Crystal & Symmetry & Case & Method & Remark & Result \\
\hline
rhombohedral Sr6CaZr(BO3)6 & R-3, no. 148 & - & r²SCAN with HSE06 band edges & - & p-type Fermi-level pinning energy relative to the valence band maximum 1.81 eV; n-type doping limit (E_CBM − EF) 1.64 eV \\
chalcopyrite In0.5Al0.5As & - & V_As center, in the growth that favours it most & r²SCAN+rVV10 with HSE06 band edges & further charges may be stable & midgap formation energy 2.49 eV \\